Calculations on Cu2TiZn (P4/mmm, no. 123) with BEEF-vdW (remark: doubtful: it relaxed to a cell whose proportions differ from the given one's by over 8%) yield a formation energy per atom of -0.07 eV atom⁻¹.